Calculated properties

## rhombohedral Pd₄Y₃ [R3̄], +4.5% uniaxial deformation along [0001], cell otherwise fixed
GGA-PBEsol results
near-Fermi-level density of states (DOS, window half-width ≈ 0.4 eV): 0.533 states/eV per atom
energy difference ΔE with respect to the unstrained lattice: 18.05 meV/atom
uniaxial normal stress (compression negative): 6.125 GPa

## hexagonal Ni₃Hf [P6₃/mmc]
r²SCAN results
near-Fermi-level density of states (DOS, window half-width ≈ 0.4 eV): 0.188 states/eV per atom

## AlMo₃C₂ MAX phase
r²SCAN results
near-Fermi-level density of states (DOS, window half-width ≈ 0.4 eV): 0.710 states/eV per atom

## orthorhombic dicobalt phosphide, -2.25% uniaxial strain parallel to [001]
GGA-PBEsol results
remark: doubtful
near-Fermi-level density of states (DOS, window half-width ≈ 0.4 eV): 0.954 states/eV per atom

## cubic Nb₄Li₅O₈ [F4̄3m], using the Li₅V₄O₈ cell parameters
GGA-PBE results
remark: doubtful: a control may not isolate what it is meant to, or may not be quite as described
near-Fermi-level density of states (DOS, window half-width ≈ 0.4 eV): 0.375 states/eV per atom

## LiMnVF6 [P42nm], -0.75% biaxial strain in the (110) plane
GGA-PBEsol results
near-Fermi-level density of states (DOS, window half-width ≈ 0.4 eV): 0.448 states/eV per atom
degree of spin polarisation around EF: 100 %
largest local magnetic moment (spin contribution): 4.037 μB
energy difference ΔE with respect to the unstrained lattice: 0.689 meV/atom
average in-plane stress (tensile positive): -1.275 GPa

## L10 MnPd [P4/mmm]
MS2 results
near-Fermi-level density of states (DOS, window half-width ≈ 0.4 eV): 0.385 states/eV per atom
largest local magnetic moment (spin contribution): 3.909 μB
experiment: MnPd (CuAuI type, P4/mmm): ordered moment 4.4 μB (for Mn, 298 K, neutron diffraction)

## Cu6AsPO8 [P23]
DFT-LDA results
remark: doubtful
near-Fermi-level density of states (DOS, window half-width ≈ 0.4 eV): 0.165 states/eV per atom